Simulation summary

When Fe4VHf [F-43m, No. 216] is calculated with DFT-r2SCAN (remark: metallic, and in good metals electrons carry most of the heat), the Pugh's ratio B/G is 1.87, the longitudinal wave speed c_L is 5.28 km/s, the shear wave velocity is 2.95 km/s, the mean acoustic wave velocity is 3.28 km/s, the θ_D is 409 K and the minimal lattice thermal conductivity (k_min) is 1.1 W/m-K.
When Tm5Sb3 [P63/mcm, No. 193] is calculated with r2SCAN+rVV10 (remark: metallic, and in good metals electrons carry most of the heat), the Pugh's ratio B/G is 1.81, the longitudinal wave speed c_L is 3.72 km/s, the shear wave velocity is 2.10 km/s, the mean acoustic wave velocity is 2.33 km/s, the θ_D is 235 K and the minimal lattice thermal conductivity (k_min) is 0.51 W/m-K.
When TiTa3O6 [R-3] is calculated with r2SCAN+U, the Pugh's ratio B/G is 2.05, the longitudinal wave speed c_L is 5.68 km/s, the shear wave velocity is 3.09 km/s, the mean acoustic wave velocity is 3.44 km/s, the θ_D is 436 K and the minimal lattice thermal conductivity (k_min) is 1.2 W/m-K.
When Sr2Pd2Ag3 [C2/m] is calculated with DFT-r2SCAN (remark: metallic, and in good metals electrons carry most of the heat), the Pugh's ratio B/G is 3.54, the longitudinal wave speed c_L is 3.39 km/s, the shear wave velocity is 1.53 km/s, the mean acoustic wave velocity is 1.73 km/s, the θ_D is 182 K and the minimal lattice thermal conductivity (k_min) is 0.45 W/m-K.
We ran DFT-r2SCAN on AlPt6Rh [P4/mmm, No. 123] (remark: metallic, and in good metals electrons carry most of the heat) and found that its Pugh's ratio B/G is 3.15, its longitudinal wave speed c_L is 4.43 km/s, its shear wave velocity is 2.09 km/s, its mean acoustic wave velocity is 2.35 km/s, its θ_D is 285 K and its minimal lattice thermal conductivity (k_min) is 0.79 W/m-K.
When V3Hf2Si4 [P21/c, No. 14] is calculated with DFT-r2SCAN (remark: metallic, and in good metals electrons carry most of the heat), the Pugh's ratio B/G is 1.47, the longitudinal wave speed c_L is 6.66 km/s, the shear wave velocity is 3.98 km/s, the mean acoustic wave velocity is 4.40 km/s, the θ_D is 537 K and the minimal lattice thermal conductivity (k_min) is 1.4 W/m-K.
We ran DFT-r2SCAN on cubic BiBa2SbO6 and found that its Pugh's ratio B/G is 2.06, its longitudinal wave speed c_L is 5.48 km/s, its shear wave velocity is 2.98 km/s, its mean acoustic wave velocity is 3.32 km/s, its θ_D is 394 K and its minimal lattice thermal conductivity (k_min) is 1.0 W/m-K.
We ran DFT-r2SCAN on TbRu2Ge2 [I4/mmm] (remark: metallic, and in good metals electrons carry most of the heat) and found that its Pugh's ratio B/G is 2.21, its longitudinal wave speed c_L is 4.99 km/s, its shear wave velocity is 2.65 km/s, its mean acoustic wave velocity is 2.96 km/s, its θ_D is 339 K and its minimal lattice thermal conductivity (k_min) is 0.85 W/m-K.